{"compound": "Fe2 I8 Mn1", "space_group": "C2/m", "method": "r2SCAN+U+rVV10", "Mn-site μ_spin magnitude (incl. SOC) [Bohr magnetons]": 4.58, "Fe-site μ_spin magnitude (incl. SOC) [Bohr magnetons]": 3.77}
{"compound": "PuZn3P3", "space_group": "Cmcm", "method": "r2SCAN", "Pu-site μ_spin magnitude (incl. SOC) [Bohr magnetons]": 4.56}
{"compound": "Co3 Si5 U2", "space_group": "Ibam", "method": "r2SCAN", "U-site μ_spin magnitude (incl. SOC) [Bohr magnetons]": 1.63}
{"compound": "Ba2 Np1 S6 Sb1", "space_group": "P4/mmm", "method": "r2SCAN+rVV10", "Np-site μ_spin magnitude (incl. SOC) [Bohr magnetons]": 2.44}
{"compound": "At2 Mn1 O6", "space_group": "P2₁", "method": "r2SCAN+U", "Mn-site μ_spin magnitude (incl. SOC) [Bohr magnetons]": 4.14}
{"compound": "Ce1 Li1 Te2", "space_group": "R3̄m", "method": "r2SCAN+rVV10", "Ce-site μ_spin magnitude (incl. SOC) [Bohr magnetons]": 1.03}
{"compound": "Hf3 Rh1 S6", "space_group": "R3̄", "method": "r2SCAN", "Rh-site μ_spin magnitude (incl. SOC) [Bohr magnetons]": 0.70}
{"compound": "Ag1 Ir1 Sr3", "space_group": "C2/m", "method": "r2SCAN", "Ir-site μ_spin magnitude (incl. SOC) [Bohr magnetons]": 0.23, "total spin magnetic moment with spin-orbit coupling [μB per formula unit]": 0.18}
{"compound": "ScZrAu2Zn2", "space_group": "P-3m1", "method": "r2SCAN", "Sc-site μ_spin magnitude (incl. SOC) [Bohr magnetons]": 0.20, "Zr-site μ_spin magnitude (incl. SOC) [Bohr magnetons]": 0.35, "total spin magnetic moment with spin-orbit coupling [μB per formula unit]": 0.82}
{"compound": "SrUN2", "space_group": "R-3m", "method": "r2SCAN", "U-site μ_spin magnitude (incl. SOC) [Bohr magnetons]": 1.27}
{"compound": "Ca1 F6 W1", "space_group": "R3̄", "method": "r2SCAN+U", "W-site μ_spin magnitude (incl. SOC) [Bohr magnetons]": 0.93, "total spin magnetic moment with spin-orbit coupling [μB per formula unit]": 1.93}
{"compound": "Fe2 Hf1 Si2", "space_group": "I4/mmm", "method": "r2SCAN", "Fe-site μ_spin magnitude (incl. SOC) [Bohr magnetons]": 2.50}